{"compound": "perovskite-phase SrZrO₃ with 2 yttrium substituted for strontium and 1 strontium vacancy for every 8 formula units", "system": "min-energy config. found, stress = 0, SG Pm", "method": "HSE06 on r2SCAN+rVV10 geometries", "remark": "not checked against measurements", "calculated E_gap [eV]": 5.46}
{"compound": "a 6-layer stack of MoS2 in AbA BcB CaC AbA CaC AbA stacking", "system": "sites lettered from the bottom, anions in capitals", "method": "rev-vdW-DF2", "remark": "not checked against measurements", "calculated E_gap [eV]": 0.89}
{"compound": "wurtzite GaN with Ca on 8.33% of the cation sites and Si on 8.33% of the cation sites", "system": "(0001) film at 0% biaxial strain, one quasi-random Ga40Ca4Si4N48 cell", "method": "HSE06 on r2SCAN+rVV10 geometries", "remark": "this method missed its lab check", "calculated E_gap (counting any defect levels) [eV]": 2.94}
{"compound": "scandium-doped Hf₀.₅Zr₀.₅O₂ in the polar Pca2_1 phase, Sc on 12.5% of cation sites with compensating V_O on 3.12% of O sites", "system": "+2% biaxially strained (111) film, disorder represented by a single Hf₁₄Zr₁₄Sc₄O₆₂ SQS, concerted polarization flip, polar and spacer layers exchanging roles", "method": "HSE06 on r2SCAN+rVV10 geometries", "remark": "the polar phase is strongly distorted", "calculated E_gap (at the transition state) [eV]": 5.32}